According to CHGNet 0.3.0 (machine-learned potential), rhombohedral Sc2AsTe (R-3m) (uniaxial strain ∥ [11-20]: +1%) has a volume of 23 Å³ per atom.